Computed values

MoTaW [I4mm], (110)-oriented surface, 13.5 Å thin film by WC -> WF 4.67 eV